We ran DFT (r2SCAN) on monoclinic Ag3 In3 Sb1 Sn1 (No. 6) ((010) biaxial strain, ε = +2.4%) and found that its average of the two in-plane principal stresses (tension taken as positive) is 0.622 GPa.
When Th2InH4 (I4/mcm) is calculated with DFT-PBEsol, the V/N is 13.7 Å³ per atom.
When MgCdZn2Te4 (P3m1) is calculated with SevenNet-l3i5 (machine-learned potential), the isotropic shear modulus μ (Hill approximation) is 14.83 GPa, the Young's modulus (Voigt–Reuss–Hill average) is 39.35 GPa, the elastic stiffness c11 is 57.55 GPa, the elastic stiffness c12 is 29.99 GPa, the elastic stiffness c13 is 23.98 GPa and the elastic stiffness c33 is 70.44 GPa.
When trigonal Au1 Bi1 Se2 (No. 156) is calculated with BLYP (remark: doubtful: it relaxed to a cell whose proportions differ from the given one's by over 8%), the density of states N(E) averaged over approximately EF ± 0.2 eV is 0.279 states/eV per atom and the mean carrier speed at the Fermi energy is 2.079 10⁵ m/s.
We ran PET-OMat-S (machine-learned potential) on monoclinic ordered PtNiGe0.75Si1.25 (No. 6) and found that its B0 is 153 GPa.
We ran DFT-PBEsol on monoclinic ordered GaP0.5As0.5 (No. 8) (uniaxial [001] strain of +0.8%) and found that its maximum distance from Ga to its first-shell neighbors is 2.455 Å and its mean ε_trans is -0.215 %.
We ran DFT-PBEsol on monoclinic Br2 Fe1 Ni1 P2 (No. 6) (6 GPa) and found that its cell parameter a is 5.085 Å, its cell length b is 3.328 Å, its c-axis lattice parameter is 5.550 Å, its volumetric mass density is 5.949 g/cc, its mean nearest-neighbour (NN) spacing is 2.231 Å and its distance from nickel to the closest atom in its first coordination shell is 2.169 Å.
We ran DFT (r2SCAN) on tetragonal O9 Pb3 Sn1 Ti2 (No. 99) ((001) biaxial strain, ε = -0.5%) and found that its calculated lowest direct band-gap energy E_dir is 2.589 eV.
We ran DFT-PBEsol on cubic C3 Ge1 Si4 (No. 215) (uniaxial [111] strain of +0.5%) and found that its calculated band gap Eg is 0.00 eV.
We ran LAK on cubic Ge1 Ti1 (No. 216) and found that its V/N is 26.3 Å³ per atom.
We ran DFT-PBE on TiCoAl2 (Fm-3m) (on the lattice of FeCoAl2) and found that its maximum atom-resolved spin moment is 0.619 μ_B.
We ran DFT (LDA) on trigonal Hf1 S3 Se1 W1 (No. 156) and found that its V/N is 18.9 Å³ per atom.
We ran DFT-PBE on orthorhombic SnSb (tin antimonide) (No. 53) ((001) biaxial strain, ε = -2%) (remark: doubtful) and found that its energy relative to the unstrained structure is 5.222 meV/atom.
When trigonal ordered Ga0.75In0.25N (No. 156) is calculated with GFN1-xTB (tight binding) (remark: without LO-TO splitting), the maximum zone-center phonon frequency (no LO-TO splitting) is 510 cm-1.
We ran MS2 on CsKSnCl6 (F-43m) (-2.4% uniaxial strain along [001]) and found that its energy relative to the unstrained structure is 0.786 meV/atom and its applied uniaxial stress (σ > 0 for tension) is -0.309 GPa.
When hexagonal ordered InGa0.5Al0.5S3 (No. 187) is calculated with SevenNet-l3i5 (machine-learned potential), the minimum optical phonon frequency ω_min at the Γ point (imaginary modes negative) is -96.36 cm-1.